Simulation summary

Hf [P63/mmc], dissolved Mn by optB86b-vdW on r²SCAN geometries (remark: the same calculation in r2SCAN missed its lab check) -> activation energy for interstitial diffusion at equilibrium, referenced to the most stable site 1.21 eV
a-InZnO (In:Zn = 1:5), O atom (bonded to 4 Zn; 2.84 Å from the defect) at interstitial H (charge +1; as a hydroxyl; nearest metals Zn at 2.4 Å, Zn at 2.4 Å, Zn at 2.5 Å, Zn at 2.6 Å and Zn at 2.7 Å) by LAK on r²SCAN geometries (remark: such values missed their lab check; a learned potential made the glass; includes a lasting rearrangement of the glass) -> ¹⁷O quadrupole coupling constant (C_Q) 2.09 MHz
hydroxyl-terminated α-Al2O3(0001) (15.3 μ-OH/nm²), those unreacted O-H bonds that were held in place (17 per cell) around the step O-H* + SiMe2(NMe2)2 → O-SiMe2(NMe2)* + HNMe2, 1.4 nm² cell by finite-field PBEsol (remark: not checked against measurements; the product may have lower forms; each bond is taken as a local mode) -> combined infrared band strength of their stretches following the step, for polarisation normal to the surface 63 km/mol
Al at the Mo(110)/TaN(0001) coincidence interface with N-terminated WC-type TaN, one solute atom per 1.05 nm², matched at 15:14 surface cells, rotated by 0.4°, TaN strained by 1.4% and -0.7% by DFT (r2SCAN) (remark: this method missed its lab check; an idealized interface, with no sites tried inside the TaN; the fracture surfaces are metastable) -> free-surface minus interface segregation energy per solute atom (Rice-Wang, negative = embrittling), with the solute on the Mo fracture surface -0.92 eV, change in ideal work of separation per area, solute remaining on the Mo surface -0.14 J m-2